Computed values

the gas-phase protolysis Ru(MeCp)2 + HI → Ru(MeCp)I + MeCpH, MeCpH: 1-methylcyclopentadiene / ωB97M-V//ωB97X-D3(BJ) (remark: this method missed its lab check on transition metals' reaction enthalpies) / H(products) − H(reactants) at 298 K 173.6 kJ/mol / Gibbs free energy of reaction at 100 °C and 1 bar 145.8 kJ/mol / Gibbs free energy of reaction at 200 °C and 1 bar 139.0 kJ/mol / Gibbs free energy of reaction at 300 °C and 1 bar 132.3 kJ/mol / Gibbs free energy of reaction at 400 °C and 1 bar 125.9 kJ/mol